Simulation summary

InYAl$_2$N$_4$ (space group P$\bar{4}$2m, No. 111), C substituting for N (CN), 12.5% C; DFT (PBE); net spin moment of the cell: 1 μB; largest spin moment on one atom: 0.547 μB
silver indium sulfide (space group P3m1, No. 156), (11$\bar{2}$0) surface plane, 4.1 Å film; DFT (PBEsol); electron affinity: 3.9 eV
BC8 tin, (1 1 0) surface plane, 5.6 Å film, hydrogen-capped; DFT (PBEsol); ionization energy: 4.8 eV
sodium ferrite (space group C2/m, No. 12), Ag substituting for Na (AgNa), 1 in 8; DFT (r2SCAN); calculated widest gap near the Fermi level: 0.521 eV; calculated gap between filled and empty levels: 0.521 eV
body-centered cubic potassium, (0 0 1) surface plane, 7.8 Å film; DFT (PBEsol) (remark: doubtful: the k-mesh, or the interpolation on it, may be too coarse); density of states within about 0.2 eV of the Fermi level: 0.945 states/eV per atom
Rb$_3$Bi (space group P6$_3$/mmc, No. 194), (0001) surface plane, 11.6 Å film; WC; ionization energy: 1.4 eV
GaAl6As7 (space group Cm), neutral As vacancy (site 6 of 7), 42-atom cell; DFT (PBE); largest spin moment on one atom: 0.064 μB
titanium dioxide-B; hybrid DFT (HSE06); calculated band gap: 4.2 eV; vs experiment: band gap 3.0 eV (TiO2 (B), n-type)